First-principles data

1. CuSb4AlTe8 (C2/m), -2% uniaxial strain along [010]: LDA calculated band gap 0.0 eV
2. wurtzite-derived zinc silicon nitride: PET-MAD-S 1.6+D3(BJ) (machine-learned potential) atomic volume 10 Å³/atom
3. ordered GaTe0.5S0.5 (R-3m, #166): r2SCAN atomic volume 21 Å³/atom
4. scandium aluminate (C2/m, #12): PBEsol effective mass of electrons 1.31 m_e